Simulation summary

According to r2SCAN shifted to the HSE06 gap, zircon-type LuO4P (I41/amd) has an energy at which direct absorption first reaches 1 per micrometre of 8.47 eV, a calculated optical absorption onset relative to Eg of 0.44 eV, an energy at which direct absorption first reaches 10 per micrometre of 8.55 eV, an absorption coefficient at 589 nm from direct transitions of 0.00 per μm and a theoretical maximum power conversion efficiency of a 0.5 μm thick solar cell from direct absorption of 0.0 %. According to r2SCAN meta-GGA, hexagonal magnesium rhodium silicide (Mg2RhSi) (P63/mmc) has a free-carrier plasma frequency of 5.27 eV, a Fermi velocity vF (rms) of 9.85 ×10⁵ m/s, a ρλ of 18.3 ×10⁻¹⁶ Ω m², a ħω_p,min of 1.18 eV, an ωp,max of 6.40 eV and a ρ0λ along the best axis of 12.5 ×10⁻¹⁶ Ω m². At the r2SCAN+SOC level, cubic GeSi7 (P-43m) shows a VB split-off energy of 0.082 eV, a valence-band spin splitting of 0.00 meV and a magnitude of the conduction-band spin splitting of 0.00 meV. According to r2SCAN meta-GGA, tetragonal calcium rhodium palladium boride (CaRhPd2B) (P4/mmm) has an optical dielectric constant (real part, 633 nm) of -0.68 and an imaginary dielectric function ε2(633 nm) of 30. According to r2SCAN meta-GGA, rhombohedral manganese scandium chromium selenide (MnScCr2Se6) (R3) has a net spin moment of 1.00 μB per atom. According to r2SCAN meta-GGA, tetragonal La-Pt-Ag-Ga compound La2Pt3AgGa4 (P-4m2) has a L* of 79, a CIELAB red-green coordinate a* of 3, a CIELAB b* of 5 and a chroma in the CIE L*a*b* colour space of 5. At the r2SCAN meta-GGA level, tetragonal W-Fe-Ir compound WFe2Ir (P4/mmm) shows a dip position in the reflection spectrum of 440 nm and a reflectivity at the bottom of the spectral dip of 58 %. According to r2SCAN meta-GGA, orthorhombic tin iridium oxide (SnIrO4) (Cmmm) has a resistivity–mean free path product along the worst axis of 220 ×10⁻¹⁶ Ω m².